DFT results

PBEsol predicts that orthorhombic NiAg (space group Pmma, orthorhombic) (remark: doubtful) has a mean Fermi velocity of 1.863 10⁵ m/s.